Calculated properties

Rb₂Ce₃O₆ (rubidium cerium oxide) (#12) by r2SCAN → formation energy from the elements -3.07 eV per atom